Calculated properties

Within r2SCAN+rVV10, the calcium bismuth arsenide Ca3BiAs in Pmmn, #59 is found to have a rms displacement at 298 K (Ca, a) of 0.110 Å, a rms displacement at 298 K (Ca, b) of 0.151 Å, a rms displacement at 298 K (Ca, c) of 0.113 Å, a rms displacement at 298 K (Bi, a) of 0.088 Å, a rms displacement at 298 K (Bi, b) of 0.129 Å and a rms displacement at 298 K (Bi, c) of 0.113 Å.
CaFe2P4O14 in P-1, #2 was studied in r2SCAN+U, where its rms displacement at 298 K (Ca, a) equals 0.143 Å, its rms displacement at 298 K (Ca, b) equals 0.089 Å, its rms displacement at 298 K (Ca, c) equals 0.118 Å, its rms displacement at 298 K (Fe, a) equals 0.073 Å, its rms displacement at 298 K (Fe, b) equals 0.073 Å and its rms displacement at 298 K (Fe, c) equals 0.076 Å.
alpha-zinc molybdate was studied in DFT-r2SCAN, where its rms displacement at 298 K (O, a) equals 0.119 Å, its rms displacement at 298 K (O, b) equals 0.125 Å and its rms displacement at 298 K (O, c) equals 0.122 Å.
the cesium molybdenum selenide Cs2MoSe4 in Pnma, #62 was studied in r2SCAN+rVV10, where its rms displacement at 298 K (Se, a) equals 0.163 Å, its rms displacement at 298 K (Se, b) equals 0.166 Å and its rms displacement at 298 K (Se, c) equals 0.178 Å.
Within DFT-r2SCAN, DySCl in P21/c is found to have a rms displacement at 298 K (Dy, a) of 0.088 Å, a rms displacement at 298 K (Dy, b) of 0.083 Å, a rms displacement at 298 K (Dy, c) of 0.087 Å, a rms displacement at 298 K (S, a) of 0.102 Å, a rms displacement at 298 K (S, b) of 0.085 Å and a rms displacement at 298 K (S, c) of 0.086 Å.
Within DFT-r2SCAN, the barium strontium rhodium oxide Ba3SrRhO6 in R-3c, #167 is found to have a rms displacement at 298 K (Ba, c) of 0.084 Å, a rms displacement at 298 K (Ba, perpendicular to c) of 0.083 Å, a rms displacement at 298 K (Sr, c) of 0.068 Å, a rms displacement at 298 K (Sr, perpendicular to c) of 0.084 Å, a rms displacement at 298 K (Rh, c) of 0.060 Å and a rms displacement at 298 K (Rh, perpendicular to c) of 0.064 Å.
Within DFT-r2SCAN, Mg2Al4Si5O18 in Cccm is found to have a rms displacement at 298 K (Si, a) of 0.064 Å, a rms displacement at 298 K (Si, b) of 0.063 Å, a rms displacement at 298 K (Si, c) of 0.067 Å, a rms displacement at 298 K (O, a) of 0.089 Å, a rms displacement at 298 K (O, b) of 0.087 Å and a rms displacement at 298 K (O, c) of 0.096 Å.
Y4MnOSe6 in P63mc was studied in DFT-r2SCAN, where its rms displacement at 298 K (Se, c) equals 0.102 Å and its rms displacement at 298 K (Se, perpendicular to c) equals 0.107 Å.